First-principles data

PBEsol predicts that rhombohedral BaTiO3 (+4.5% equibiaxial strain in (0001), other strain components zero) has a static permittivity of 29.6. As measured, unstrained BaTiO3 (trigonal perovskite, R3m) has a static permittivity of 500 (173 to 203 K, approximate, below 100 MHz).
RPBE predicts that tetragonal FeCuZnAl (space group P4mm, no. 99) (P = 8 GPa) has a density of states within about 0.2 eV of the Fermi level of 0.427 states/eV per atom, a mean Fermi velocity of 4.366 10⁵ m/s, a spin polarisation near the Fermi level of -20.07 % and a largest spin moment on one atom of 2.126 μB.
r2SCAN+SOC predicts that TaZrW2 (space group P2/m) has a density of states within about 0.2 eV of the Fermi level of 1.031 states/eV per atom and a mean Fermi velocity of 4.326 10⁵ m/s.
AM05 predicts that Ta5TiC3N3 (space group Imm2) has a calculated band gap of 0.00 eV.
LAK predicts that rhombohedral TaCu (space group R-3m, no. 166) has a calculated band gap of 0.00 eV.
r2SCAN predicts that tetragonal ordered KTa0.5Nb0.5O3 (space group P4mm, no. 99) (+2% equibiaxial strain in (001), other strain components zero) (remark: doubtful) has a mean electron mass of 0.45 electron masses.
r2SCAN+D4 predicts that trigonal ordered In0.75Ga0.25Se (space group P3m1, no. 156) (under biaxial strain of -1% in the (0001) plane) has a hole mass (harmonic mean over directions) of 0.240 m_e.
LDA predicts that monoclinic ordered Ta0.25Nb0.75N (space group C2, no. 5) (shear strain of +2.25% between the [100] and [001] directions) (remark: doubtful: the k-points may have missed a band edge, or a crossing of bands) has a hole mass (harmonic mean over directions) of 0.809 m_e.